Computed values

We ran r2SCAN+rVV10 on a Cl atom (bonded to 3 Ir of the surface) of reacted GeCl4 (split into Cl3Ge (on Ir) and Cl (on Ir)) on bare Ir(111) (coverage 0.98 per nm²) (remark: other products may be lower) and found that its shortest Cl(adsorbate)–Ir(surface) bond length is 2.48 Å, its d_max(Cl–Ir) to the surface is 2.50 Å and its vertical position with respect to the top non-H surface atom prior to adsorption is 1.9 Å. We ran ωB97X-D3(BJ) on gaseous GeCl(OEt)⁺ (doublet, cation of: chloro(ethoxo)germanium) and found that its net Hirshfeld charge on the Ge atom is 0.76 e, its net Hirshfeld charge on the Cl atom is 0.08 e, its partial charge of the coordinated ethoxy group in the Hirshfeld scheme is 0.16 e, its unpaired spin population on germanium from Hirshfeld analysis is 0.53, its unpaired spin population on chlorine from Hirshfeld analysis is 0.20 and its spin population on the ethoxido ligand from Hirshfeld analysis is 0.27. We ran r2SCAN ΔSCF on r2SCAN+rVV10 geometries on a C atom (in C9H24HfN3; bonded to 2 H, N and C; one of 3 alike) of the adsorbed product of the step Hf(NEtMe)4 → Hf(NEtMe)3* + NEtMe* on unpassivated silicon (100) in the p(2×2) tilted-dimer structure (surface coverage 0.85 nm⁻²) (remark: its lab check passed, but had no case like this; the product may have lower forms) and found that its C 1s XPS binding energy referred to the vacuum level of the surface before adsorption and calibrated to a single measured peak is 290.98 eV. When Ti at the Σ5 (210)[001] symmetric tilt grain boundary in fcc Cu (one solute atom per 0.86 nm²) is calculated with PBEsol (remark: the same calculation in r2SCAN missed its lab check), the segregation energy at the most stable site, relative to a substitutional site in bulk Cu (negative = favorable segregation) is -0.39 eV. We ran B2GP-PLYP-D3(BJ)//ωB97X-D3(BJ) on gaseous InBr2I (name: dibromoiodoindium) (remark: not checked against measurements) and found that its vertical ionization energy is 9.98 eV, its AIE is 9.65 eV and its EA_ad is 2.40 eV. When the reaction WCl5 → WCl4* + Cl* at a full inhibitor layer of aniline (bound by aniline → C6H6N* + ½ H2; 2.0 per nm²) on W (110), bare (1.48 nm² supercell, gas pressure 10 Pa) is calculated with transition-state theory on r2SCAN+rVV10 (remark: not checked against measurements; from a constrained structure, not a true saddle; the inhibitors move aside, over an unknown barrier; with estimated vibrations), the Arrhenius activation energy for reaction from the adsorbed state (400 °C) is 0.72 eV, the log10 of the frequency factor for reaction of the adsorbed molecule in s⁻¹ at 400 °C is 13.2, the log10(k/s⁻¹) from the adsorbed state at 400 °C is 7.8, the base-10 logarithm of the reverse rate coefficient in s⁻¹ at 400 °C is 5.6 and the log10 of the forward turnover frequency in s⁻¹ at 400 °C, neglecting the reverse reaction is 4.0. When the ionizing collision of an electron with a free AlF(OH)2 molecule producing Al(OH)2 + F⁺ + 2e is calculated with CCSD(T)//ωB97X-D3(BJ) (remark: not checked against measurements), the 0 K thermochemical limit for the reaction is 24.13 eV. When the reaction Si-CH3 + NH3 → Si-NH2 + CH4 of one molecule with one Si-CH3 bond in organosilicate glass (SiCOH) with two methyl groups to three Si (modelled as Si27C18O45H54) (at one 1.83 Å bond picked for a low transition state, with the attacked Si bonded to 3 O and 1 C, and the leaving C to 3 H and 1 Si at angles of 110°, 110° and 112° to the bond, with the molecule beside it, before it reacts) is calculated with r2SCAN+rVV10 (remark: the glass is a bond-switching model), the net atomic charge on the attacked Si (Bader) is 3.13 e, the QTAIM charge of the leaving C atom is -0.67 e, the Bader charge on the N atom of the molecule is -1.31 e and the Bader charge q(H) of the transferred atom is 0.47 e. When ZnO (P63mc) with Ta on 2.78% of the Zn sites (1.2×10²¹ cm⁻³) (periodic array of neutral dopants, at the undoped r2SCAN lattice, site symmetry 3m, no spin-orbit coupling) is calculated with TASK on r2SCAN geometries (remark: not checked against measurements; its carriers are neither clearly free nor bound; the conduction band edge is ill-defined), the shift of the lowest split CBM level upon doping is -0.976 eV, the spectral weight (split conduction band edge, lowest level) is 38 %, the energy shift on doping of the second-lowest component of the split conduction band minimum is 0.688 eV and the spectral weight of the second-lowest level of the split conduction band edge is 55 %. We ran r2SCAN+rVV10 on a (100)-oriented freestanding β-Ga2O3 (C2/m) film 6 cation layers thick (2×1 slab with H2O adsorbed on both sides, 1 per 35 Å² on each, indexed to a 12.2 × 3.0 × 5.8 Å cell) (remark: not checked against measurements) and found that its tensile (+) or compressive (−) surface stress along the cell's 6.08 Å axis is 2.27 N/m, its surface stress perpendicular to the 6.08 Å cell edge (tensile positive) is 1.76 N/m and its absolute value of the shear surface stress τxy with x parallel to the 6.08 Å lattice vector is 0.00 N/m. When interstitial molecular O2 in amorphous In-Ga-Zn-O with In:Ga:Zn of 4:1:1 (adjacent to a void, where the 0 charge state is a spin-triplet O2 molecule with one O coordinated to In at 2.49 Å and the other to no cation, EF at the conduction band edge, with respect to gaseous O2) is calculated with DD-PBE0 (remark: a learned potential made the glass; not checked against measurements, and a related check on crystals missed; without dispersion; one site in one model), the energy required to form the defect in charge state 0 is 1.49 eV and the energy required to form the defect in charge state -2 is -0.42 eV. When Pb3CdZr5 in No. 193 (r²SCAN geometry) is calculated with HSE06 + Boltzmann transport with a constant mean free path (remark: not checked against measurements), the orbital MR (B ⊥ I, Bλ = 100 T nm, three-axis average) is 3.0 %, the orbital MR (B ⊥ I, Bλ = 1000 T nm, three-axis average) is 78 %, the ordinary (orbital) longitudinal magnetoresistance averaged over three axes at a field–mean-free-path product of 100 T nm is 1.7 % and the ordinary (orbital) longitudinal magnetoresistance averaged over three axes at a field–mean-free-path product of 1000 T nm is 27 %. We ran r2SCAN on AlRu in No. 221 (triaxial tension, σ1 = σ2 = σ3) (remark: run without spin, though a magnetic state lies lower at the highest stress) and found that its deformation energy at mean linear strain εm = 0.8% is 5.0 meV atom⁻¹, its deformation energy at mean linear strain εm = 2% is 30.6 meV atom⁻¹, its deformation energy at mean linear strain εm = 4% is 115.2 meV atom⁻¹, its deformation energy at mean linear strain εm = 6% is 243.2 meV atom⁻¹, its deformation energy at mean linear strain εm = 8% is 406.0 meV atom⁻¹ and its deformation energy at mean linear strain εm = 10% is 596.1 meV atom⁻¹. When the aqueous cleavage of the Si-O bond of SiH(OH)2-OSiH3 (a cluster model of hydrogen silsesquioxane) by water (helped by H3PO4) (plus 3 explicit H2O, etchant conc. 1 M, proceeding associatively) is calculated with PBE0-D3(BJ)/SMD//B3LYP-D4 (remark: this method missed its lab check), the Gibbs free energy of the reactant complex relative to the separated reactants at 25 °C is 5.9 kJ mol⁻¹, the free energy of intermediate 1 (adduct) at 25 °C with respect to the separated reactants is 56.4 kJ mol⁻¹, the ΔG of the second intermediate vs. separated reactants (adduct, 25 °C) is 74.9 kJ mol⁻¹ and the product-complex free energy at 25 °C, referenced to the free reactants is 26.8 kJ mol⁻¹. We ran PBE0-D3(BJ)//ωB97X-D3(BJ) on the gas-phase dissociative electron attachment e⁻ + MoO2EtCl → MoO2Cl + C2H5⁻ (remark: not checked against measurements) and found that its 0 K thermochemical limit for the reaction is 3.20 eV. When an In atom (with a share of the trapped electrons; neighbours O at 2.08, 2.13 and 2.29 Å; nearest metal In at 3.08 Å; 1.74 Å from the defect) at an O vacancy (charge 0; the missing O was bonded to 2 In and 1 Ga; nearest metals In at 1.7 Å, In at 2.1 Å, Ga at 2.4 Å, Ga at 3.1 Å and Ga at 3.4 Å) in a-InGaZnO4 cooled at a rate of 270 × 10¹² K/s is calculated with r2SCAN (remark: such values missed their lab check, which had only other elements; a learned potential made the glass; the structure isn't a minimum in HSE06), the ¹¹⁵In quadrupolar coupling constant C_Q is 253 MHz and the electric field gradient asymmetry parameter is 0.79. When interstitial O in amorphous Ga-Zn oxide (Ga:Zn = 5:1) (at a site where it rests at charge 0 as a peroxide ion, with O bonded to Ga at 1.89 Å, and O bonded to Ga at 1.93 Å, Ga at 1.96 Å, Fermi level at the conduction band minimum, against ½O2) is calculated with r2SCAN (remark: a learned potential made the glass; not checked against measurements, and a related check on crystals missed; one site in one model), the energy required to form the defect in charge state 0 is 0.75 eV and the energy required to form the defect in charge state -2 is -1.44 eV. We ran transition-state theory on rev-vdW-DF2//r2SCAN+rVV10 on the reaction N-H* + SiCl4 → N-SiCl3* + HCl on NH2/NH-terminated amorphous Si3N4 (4.3 NH2/nm², 4.3 NH/nm²) (1.16 nm² supercell, gas pressure 10 Pa) (remark: this method missed its lab check on sticking probabilities; includes a surface proton's move; its edge-sharing tetrahedra may be unusually reactive; one patch of a glass that a learned potential made; the adsorbed by-product has given its proton to another atom; the slab has a lower form) and found that its common logarithm of the net per-site reaction rate in s⁻¹ at 150 °C, competition from other reactions ignored is 3.0, its common logarithm of the net per-site reaction rate in s⁻¹ at 250 °C, competition from other reactions ignored is 2.5, its common logarithm of the net per-site reaction rate in s⁻¹ at 350 °C, competition from other reactions ignored is 2.1 and its common logarithm of the net per-site reaction rate in s⁻¹ at 450 °C, competition from other reactions ignored is 1.9. We ran r2SCAN+rVV10 on a substrate-free ZrO2 film 8 cation layers thick, cut parallel to the (001) plane of the non-polar Pbcn crystal (5.0 x 5.6 x 5.2 Å reference cell for hkl, uncovered surfaces) (remark: not checked against measurements; the Pbcn crystal isn't quite a minimum; the film left that phase as it relaxed, and what it became depends on the search) and found that its mean cation–O bond length for 2-coordinate O at the surface is 1.98 Å, its ⟨q_Bader⟩ of surface O_2c is -1.21 e, its mean cation–O bond length for 4-coordinate O at the surface is 2.28 Å and its ⟨q_Bader⟩ of surface O_4c is -1.39 e. We ran rev-vdW-DF2 on r2SCAN+rVV10 geometries on one Ru adatom on free-standing monolayer 1H-MoS2 with a 21.8° pentagon/heptagon tilt grain boundary (Mo-Mo bonded) (remark: the same calculation in r2SCAN+rVV10 missed its lab check) and found that its E_ads at the most favorable site, referenced to the isolated atom, positive for binding is 6.03 eV, its penetration transition-state energy vs. free atom is -4.93 eV, its lowest-energy-site energy with respect to an adatom on the pristine monolayer is -2.83 eV and its relative energy of the pass-through transition state (zero: adatom on pristine sheet) is -1.74 eV. When gaseous GaCl3(PMe3)⁺ (doublet, cation of: trichloro(trimethylphosphine)gallium) is calculated with ωB97X-D3(BJ), the ZPE is 3.215 eV. When an unsupported Ø 0.87 nm nanowire with [0001] axial orientation, made of WC in No. 187 (modeled as a periodic W8C8 cell of 16 atoms) is calculated with PBEsol on rescaled r2SCAN geometries, the max. site magnetic moment is 0.10 Bohr magnetons, the minimum local magnetic moment (negative if antiparallel to the largest) is -0.05 Bohr magnetons and the Σμ_i over all atoms in the 16-atom cell is 0.05 Bohr magnetons. When the reaction butanal → C4H7O* + H* (as an enolate) on OH-terminated amorphous HfO2 (6.7 OH nm⁻²) (1.19 nm² supercell, gas pressure 10 Pa) is calculated with transition-state theory on optB88-vdW//r2SCAN+rVV10 (remark: r2SCAN+rVV10 missed its lab check on sticking probabilities; a by-product's leaving isn't counted; one patch of a glass that a learned potential made; the product can fall back, so it assumes a further step that takes 1 s), the common logarithm of the net per-site reaction rate in s⁻¹ at 150 °C, competition from other reactions ignored is -3.6, the common logarithm of the net per-site reaction rate in s⁻¹ at 250 °C, competition from other reactions ignored is -5.3, the common logarithm of the net per-site reaction rate in s⁻¹ at 350 °C, competition from other reactions ignored is -6.6 and the common logarithm of the net per-site reaction rate in s⁻¹ at 450 °C, competition from other reactions ignored is -7.5. When the complex formed by substitutional Ge on the In site and substitutional N on the O site (Ge_In–N_O) in bixbyite In2O3 (charge +3, spin 1/2, on the In site with 6 O at a mean 2.19 Å, about C1 symmetry, nucleus: In with 5 O at 2.12 to 2.15 Å, 2.88 Å from the atom with the most spin) is calculated with DD-PBE0 on HSE06 geometries, the indium-115 quadrupole coupling constant eQV_zz/h is 238 MHz and the ∫(ρ↑ − ρ↓) dV over the atom's Voronoi cell is 0.002 electrons. We ran ωB97M-V/SMD//B3LYP-D4 on the first intermediate in the aqueous cleavage of the Si-Ge bond of SiH(OH)2-GeH3 (a cluster model of SiGe) by F⁻ (3 further explicit waters, etchant at 1 mol/L, associative path; at this point: adduct) and found that its Wiberg bond index of the Si–Ge bond to the leaving group is 0.87, its IAO atomic charge at the Si centre is 1.33 e, its IAO atomic charge on the departing Ge atom is 0.10 e and its Wiberg bond order (WBO) of the new silicon–fluorine bond is 0.42. When a Cl atom (bonded to Al of the surface) of reacted GeCl4 (split into Cl3Ge (on Al and O) and Cl (on Al)) on bare α-Al2O3 (0001) substrate (surface coverage 0.73 nm⁻²) is calculated with r2SCAN ΔSCF on r2SCAN+rVV10 geometries (remark: its lab check passed, but had no case like this; other products may be lower), the Cl 2p3/2 XPS binding energy referred to the vacuum level of the surface before adsorption and calibrated to a single measured peak is 202.86 eV. When the gas-phase reaction SiH3(NSi2H6) → SiH(NSi2H6) + H2 (NSi2H6: disilylamido) is calculated with CCSD(T)//PBE0-D3(BJ) (remark: the same calculation in ωB97M-V missed its lab check), the Δ‡H at 298 K (one step) is 258.5 kJ mol⁻¹. When Sn on Si's site in Si2N2O in Cmc21 (in its lowest form at each charge) is calculated with HSE06 (remark: a doubtful state; not checked against measurements), the E_f(strained) − E_f(unstrained) for q = -2 at EF = E_VBM, hydrostatic ΔV/V0 = -1.5% is 242 meV, the E_f(strained) − E_f(unstrained) for q = -2 at EF = E_VBM, hydrostatic ΔV/V0 = +1.5% is -222 meV, the ΔE_form (-2% biaxial strain, (001) plane, q = -2, EF at VBM) is 542 meV, the ΔE_form (+2% biaxial strain, (001) plane, q = -2, EF at VBM) is -448 meV, the ΔEf (q = -2, EF = E_VBM) at -1% strain under uniaxial stress along [100] is 106 meV and the ΔEf (q = -2, EF = E_VBM) at +1% strain under uniaxial stress along [100] is -116 meV. When the gas-phase dissociative electron attachment e⁻ + AlMe2F → AlMeF + CH3⁻ is calculated with r2SCAN-D4//ωB97X-D3(BJ) (remark: not checked against measurements), the 0 K thermochemical limit for the reaction is 3.41 eV. When gaseous RuFCl⁻ (quartet, anion of: chlorofluororuthenium) is calculated with ωB97X-D3(BJ), the net Hirshfeld charge on the Ru atom is -0.08 e, the net Hirshfeld charge on the F atom is -0.45 e, the net Hirshfeld charge on the Cl atom is -0.47 e, the unpaired spin population on ruthenium from Hirshfeld analysis is 2.75, the unpaired spin population on fluorine from Hirshfeld analysis is 0.12 and the unpaired spin population on chlorine from Hirshfeld analysis is 0.13. We ran r2SCAN + Boltzmann transport on NiCaN in No. 131 (remark: this method missed its lab check) and found that its a-axis phonon-limited resistivity at 373 K is 3.67 μΩ·cm, its electron-phonon resistivity at 373 K along [001] is 156 μΩ·cm and its ρph,avg at 373 K (average over directions) is 5.44 μΩ·cm. We ran B3LYP-D4/C-PCM with no outer waters on [Ge(HO2)(OH)4]⁻(aq) (trigonal bipyramidal, singlet, ligand bound by 1 O, protonated at O; ligand, in any protonation state: peroxide) and found that its length of the O–H bond to the most positive H atom is 0.970 Å, its zero point energy EZP is 186.8 kJ mol⁻¹ and its coordination number of germanium is 5.